Computed values

Compound; Case; Theory; Remark; Result
reaction Rh(EtCp)(chd)* → Rh(chd)* + (EtCp)* on Rh(100); chd: 1,3-cyclohexadiene; harmonic transition-state theory on rev-vdW-DF2; "this method missed its lab check on barriers; the path may rise further; only an estimate, as no saddle converged"; "log10 of the forward rate constant in s⁻¹ at 200 °C 10.5; log10 of the forward rate constant in s⁻¹ at 300 °C 10.8; log10 of the forward rate constant in s⁻¹ at 400 °C 11.0; log10 of the reverse reaction rate per site in s⁻¹ at unit coverages and 300 °C -13.9; log10 of the reactive sticking probability at 300 °C 0.0"
dissociation of adsorbed CH3OH into adsorbed CH2OH and H on Cl-precovered Ir(111) (7.8 Cl atoms per nm²); cell cross-section 1.03 nm^2; harmonic transition-state theory on rev-vdW-DF2; "this method missed its lab check on clean surfaces' barriers; the layer rearranges into a higher form than its reference, and a lower one may exist; the barrier may be too high, as the path starts above the reactants' lowest state; the search may have missed a lower arrangement of the layer"; "log10 of the forward rate constant in s⁻¹ at 200 °C 3.0; log10 of the forward rate constant in s⁻¹ at 300 °C 4.8; log10 of the forward rate constant in s⁻¹ at 400 °C 6.1; log10 of the reverse reaction rate per site in s⁻¹ at unit coverages and 300 °C 9.2"
reaction Ru(EtCp)(dmpd)* → Ru(CH3C(CH2)CHC(CH2)CH2)(EtCp)* + H* on Ru(10-15) precovered with 5.9 NH per nm²; 1.69 nm² cell, dmpd: 2,4-dimethylpentadienyl; harmonic transition-state theory on optB88-vdW//rev-vdW-DF2; "the same calculation in rev-vdW-DF2 missed its lab check on clean surfaces' barriers; the layer rearranges into a higher form than its reference, and a lower one may exist; the barrier may be far too high, as the path may not begin at the reactant's lowest pose; the search may have missed a lower arrangement of the layer; may be too fast, as any rise to the separated fragments isn't counted"; "log10 of the forward rate constant in s⁻¹ at 200 °C -1.2; log10 of the forward rate constant in s⁻¹ at 300 °C 1.2; log10 of the forward rate constant in s⁻¹ at 400 °C 3.0"
N2H4(ads) → NH2NH(ads) + H(ads) on Mo(110) at a (CH3)3CN precoverage of 2.9 nm⁻²; cell cross-section 1.75 nm^2; harmonic transition-state theory on rev-vdW-DF2; this method missed its lab check on clean surfaces' barriers; "log10 of the forward rate constant in s⁻¹ at 200 °C 9.7; log10 of the forward rate constant in s⁻¹ at 300 °C 10.3; log10 of the forward rate constant in s⁻¹ at 400 °C 10.7; log10 of the reverse reaction rate per site in s⁻¹ at unit coverages and 300 °C -3.6"